- rhombohedral TiBaO3, W-on-Ti substitution: r²SCAN with HSE06 band edges + a polaron self-interaction correction (remark: such peaks were too low in GaN) emission peak if radiative (hole capture at charge +1) 2.46 eV
- rhombohedral AlLaO3 [R-3c, No. 167], Li-on-Al substitution: r²SCAN with HSE06 band edges + a polaron self-interaction correction (remark: a charge may not be stable; such peaks were too low in GaN) emission peak if radiative (electron capture at charge -1) 3.28 eV